Calculated properties

| Compound | Space group | System | Functional | Remark | Result |
|---|---|---|---|---|---|
| monoclinic PdZrSrTe₃ | P2₁/m | iron on the palladium site, sublattice concentration 1/4 | GAM | doubtful: the moment doesn't fit the electron count, so bands are partly filled on this k-mesh | total spin moment per cell 2.222 μ_B; largest single-site spin moment (m_max) 2.932 μ_B |
| Nb8V2Mo | C2/m | - | DFT (r2SCAN) | - | atomic volume 16.9 Å^3/atom |
| beta-Pt₃Nb | - | silver on the niobium site (site 2 of 2), sublattice concentration 1/8 | DFT (PBEsol) | - | substitution energy 2.84 eV |
| tetragonal germanium monotelluride | P4/m | gold on the germanium site (5-fold site), sublattice concentration 1/16 | DFT (r2SCAN) | - | cell length a 11.43 angstrom; c 3.984 angstrom; average bond length at the dopant site (5 nearest neighbors) 3.093 angstrom; ΔV_atom/V_atom -0.132 % |